Simulation summary

Formula, System, Method, Remark, "Cl 2p3/2 BE (vs. E_vac of the adsorbate-free surface, one-point calibration to experiment) [eV]"
(101)-oriented α-cristobalite SiO2 with a single-silanol surface concentration of 4.9 × 10¹⁴ cm⁻², "Cl atom (in C2H3Cl2HfO2; bonded to Hf; one of 2 alike) of the adsorbed product of the step O-HfCl3* + AcOH → O-HfCl2(OAc)* + HCl (earlier: HfCl4 binds at O-H and loses Cl as HCl), surface concentration Γ = 0.61 nm⁻²", r²SCAN ΔSCF on r²SCAN+rVV10 geometries, "its lab check passed, but had no case like this; the product may have lower forms", 204.74